compound; space group; system; theory; formation energy [eV]
W₂SSe₃; P3m1, trigonal; neutral vacant selenium site (site 2 of 3), 24-atom cell, from the pure elements; PET-OMat-S+D3(BJ) (machine-learned potential); 3.26